Simulation summary

Q: What does r2SCAN+SOC give for Hf on the Ti site in rhombohedral TiCaSb$_{2}$ (space group #166) (25% Hf)?
A: The DOS within ~0.4 eV of E$_{F}$ is 0.381 states/eV per atom.

Q: What does GGA-PBEsol give for a neutral H interstitial in RuCu4Al5 (space group Cm) (30-atom cell)?
A: The DOS within ~0.4 eV of E$_{F}$ is 0.306 states/eV per atom.

Q: What does r2SCAN-L give for Ta substituting for Zr (15-fold site) in MgZr3N (space group Cmcm) (1 in 18)?
A: The DOS within ~0.4 eV of E$_{F}$ is 0.646 states/eV per atom.

Task: estimate the LDA result for a substitutional Re atom in bcc gold (1 in 32).
Answer: DOS within ~0.4 eV of E$_{F}$ 0.359 states/eV per atom, spin polarisation near the Fermi level 2.53 %, net spin magnetic moment per cell 2.517 Bohr magnetons and largest atomic spin magnetic moment 1.694 Bohr magnetons

Q: What does HSE give for hexagonal Sn$_{2}$Al$_{3}$RuSc$_{3}$ (space group #189)?
A: The DOS within ~0.4 eV of E$_{F}$ is 0.195 states/eV per atom.

Q: What does HSE give for Hf5Ru6Sn (space group Immm)?
A: The DOS within ~0.4 eV of E$_{F}$ is 0.060 states/eV per atom.

Task: estimate the r²SCAN result for orthorhombic Nb$_{2}$TiHfGe$_{2}$ (space group #42).
Answer: DOS within ~0.4 eV of E$_{F}$ 0.522 states/eV per atom

Q: What does r2SCAN+rVV10 give for monoclinic SnCuS$_{3}$ (space group #11)?
A: The DOS within ~0.4 eV of E$_{F}$ is 0.311 states/eV per atom.